Task: estimate the r2SCAN meta-GGA result for the (110)-oriented all-bcc Mo/W/Mo sandwich with a spacer of 4 W monolayers (listed from the bottom up, strained by up to 0.4%, close-packed rows parallel) (remark: this method missed its lab check; an idealized interface).
Answer: work of adhesion between the W and the upper Mo 6.55 J/m2

Q: What does RPBE give for the fcc Cu(111) / Hf-terminated CuAl2-type Hf2Si(110) junction (listed from the bottom up, matched at 13:3 surface cells, strained by up to 0.9%, each crystal's close-packed rows turned from the last one's by 11°) (remark: the same calculation in r2SCAN missed its lab check; an idealized interface)?
A: The work of adhesion between the lower Cu and the upper Hf2Si is 2.42 J/m2.

Q: What does r2SCAN meta-GGA give for the Al-terminated θ-CuAl2(110) / 7 atomic planes of Ti-terminated rock-salt TiN(111) / Al-terminated θ-CuAl2(110) junction (listed from the bottom up, matched at 7:19:7 surface cells, strained by up to 1.8%, each crystal's close-packed rows turned from the last one's by 10° then 10°) (remark: this method missed its lab check; an idealized interface)?
A: The work of adhesion between the TiN and the upper CuAl2 is 3.09 J/m2.

Q: What does r2SCAN meta-GGA give for the L12 Al3Sc(111) / 4 atomic planes of bcc W(110) / L12 Al3Sc(111) junction (listed from the bottom up, matched at 3:12:3 surface cells, strained by up to 2.6%, close-packed rows parallel, the two leads aligned) (remark: this method missed its lab check; an idealized interface)?
A: The ideal work of adhesion between the tungsten layer and the Al3Sc above it is 4.03 J/m2.